formula; space group; method; formation energy [eV per atom]
rhombohedral KTl(BH4)2; R-3m, #166; r2SCAN; -0.3
cubic LaSc3Co; Pm-3m, #221; r2SCAN; -0.1
rhombohedral MnHf3Se6; R-3, #148; r2SCAN; -1.4
tetragonal Ir2AgB2; I4/mmm, #139; r2SCAN; -0.1
BaSbO2F; Cmcm; r2SCAN; -2.6
orthorhombic NiPd3Ga2; Ibam, #72; r2SCAN; -0.5
monoclinic MgIrBr6; C2/m, #12; r2SCAN+rVV10; -0.8
PbPdNpSe3; P21/m; r2SCAN+rVV10; -1.0